Q: What does RPBE on rescaled rev-vdW-DF2 geometries give for the In_W defect 1.5 Å below the W(100) surface (remark: the same calculation in rev-vdW-DF2 missed its lab check on pure metals)?
A: The substitution energy of In for W (In referenced to gas-phase InH₃ minus 3/2 H₂, W to solid W) is -0.19 eV and the segregation energy E_seg with respect to the same type of site at a depth of 4.6 Å (negative if this site is favoured) is -0.85 eV.

Task: estimate the HSE06 ΔSCF on r2SCAN+rVV10 geometries result for a C atom (bonded to H, C and N; one of 2 alike) of intact adsorbed 1,3-dimethylimidazol-2-ylidene on amorphous SiO₂ surface at a coverage of 4.1 Si-CH₃ groups per nm² (adsorption density 0.69 nm⁻²) (remark: not checked against measurements; one small patch, and a learned potential made the glass).
Answer: core-level C 1s binding-energy shift (relative to C bonded to H, C and N in gaseous IMe) 0.52 eV